Crystal & Symmetry & System & Theory & Remark & Result \\
\hline
andalusite (Al$_2$O$_5$Si) & - & +1.8% shear strain between [100] and [001] & rigid-ion Morse (force field) & - & strain energy per atom 0.708 meV per atom; tangential stress 1.205 GPa \\
Nb3AlN2 & P63/mmc & -2% biaxial strain in the (0001) plane & SevenNet-0 (machine-learned potential) & - & strain energy per atom 1.493 meV per atom; average in-plane stress (tensile positive) -0.782 GPa \\
Li10SiP2Se12 & P42mc & +1% uniaxial strain along [100], other dimensions held & DFT-PBEsol & - & strain energy per atom 0.261 meV per atom; longitudinal stress in uniaxial tension (+) or compression (−) 0.384 GPa \\
rhombohedral lanthanum iron oxide & - & -1% uniaxial strain along [11-20] & DFT-PBEsol & doubtful & strain energy per atom 0.364 meV per atom; longitudinal stress in uniaxial tension (+) or compression (−) -1.145 GPa \\
cubic BaTiO3 & Pm-3m & +4.5% shear strain between [001] and [110] & DFT-PBEsol & - & strain energy per atom 9.918 meV per atom; tangential stress 5.640 GPa \\
N$_{12}$P$_6$SZn$_4$ & I-43m & -3% uniaxial strain along [111] & DFT-PBEsol & - & strain energy per atom 8.219 meV per atom; longitudinal stress in uniaxial tension (+) or compression (−) -6.981 GPa \\
As$_2$Cd$_2$Sr & P-3m1 & +0.8% uniaxial strain along [0001] & SevenNet-0 (machine-learned potential) & - & strain energy per atom 0.230 meV per atom; longitudinal stress in uniaxial tension (+) or compression (−) 0.345 GPa \\
FeNi$_4$Pt$_4$Ru & P4mm & -0.75% biaxial strain in the (110) plane & DFT-HSE06 & doubtful & strain energy per atom -0.297 meV per atom; average in-plane stress (tensile positive) -1.439 GPa \\
Mn$_3$Pt$_7$ & C2/m & -3% uniaxial strain along [010], other dimensions held & PET-OMat-S (machine-learned potential) & - & strain energy per atom 10.27 meV per atom; longitudinal stress in uniaxial tension (+) or compression (−) -7.043 GPa \\
LiNaSSe$_3$V$_2$ & C2/m & -1.5% biaxial strain in the (001) plane & DFT-PBEsol & - & strain energy per atom 3.844 meV per atom; average in-plane stress (tensile positive) -2.516 GPa \\
Y2AgCd & P4/mmm & +1.2% biaxial strain in the (001) plane & BLYP & doubtful & strain energy per atom 1.794 meV per atom \\
2H delafossite silver aluminium oxide & - & +6.75% shear strain between [0001] and [11-20] & DFT-r2SCAN & - & strain energy per atom 2.903 meV per atom; tangential stress 1.246 GPa \\
Co$_3$Cr & I4/mmm & +1% biaxial strain in the (001) plane, other dimensions held & MEAM (force field) & - & strain energy per atom 2.823 meV per atom; average in-plane stress (tensile positive) 3.967 GPa \\
Al$_5$CuRh$_4$ & P4/mmm & -1.2% biaxial strain in the (001) plane & SOGGA11 & - & strain energy per atom 3.813 meV per atom; average in-plane stress (tensile positive) -3.636 GPa \\
Ru2Al3 & I4/mmm & +1.5% uniaxial strain along [100] & SevenNet-l3i5 (machine-learned potential) & - & strain energy per atom 0.732 meV per atom; longitudinal stress in uniaxial tension (+) or compression (−) 1.067 GPa \\
FeB-type titanium monosilicide & Pnma & +6.75% shear strain between [001] and [010] & PET-OMat-S (machine-learned potential) & - & strain energy per atom 17.60 meV per atom; tangential stress 5.602 GPa \\
CsCl-type CuZr & - & +3% uniaxial strain along [111] & MEAM (force field) & - & strain energy per atom 7.449 meV per atom; longitudinal stress in uniaxial tension (+) or compression (−) 4.436 GPa \\
monoclinic benzene (C$_6$H$_6$) & - & +3% biaxial strain in the (001) plane & r2SCAN+D3(BJ)-ATM & - & strain energy per atom 0.594 meV per atom; average in-plane stress (tensile positive) 0.305 GPa \\
Ba$_2$O$_6$SeZn & Fm-3m & +1.2% uniaxial strain along [001] & BEEF-vdW & - & strain energy per atom 0.171 meV per atom; longitudinal stress in uniaxial tension (+) or compression (−) 0.482 GPa \\
SnGeSeTe & R3m & +2% biaxial strain in the (10-10) plane & MACE-MPA-0 (machine-learned potential) & - & strain energy per atom 2.922 meV per atom; average in-plane stress (tensile positive) 0.808 GPa \\
AgO$_7$ScV$_2$ & C2 & -0.8% uniaxial strain along [100] & DFT-PBEsol & - & strain energy per atom 0.238 meV per atom; longitudinal stress in uniaxial tension (+) or compression (−) -0.615 GPa \\
MoPd$_8$ & I4/mmm & -0.75% biaxial strain in the (001) plane & MEAM (force field) & - & strain energy per atom 0.870 meV per atom; average in-plane stress (tensile positive) -1.273 GPa \\
BaAg2SiO3Se & Cmm2 & -1% biaxial strain in the (100) plane & DFT-PBEsol & - & strain energy per atom 0.969 meV per atom; average in-plane stress (tensile positive) -0.897 GPa \\
Hg$_4$STe$_3$ & P-43m & +1.5% biaxial strain in the (001) plane, other dimensions held & Stillinger-Weber (force field) & - & strain energy per atom 4.397 meV per atom; average in-plane stress (tensile positive) 1.460 GPa \\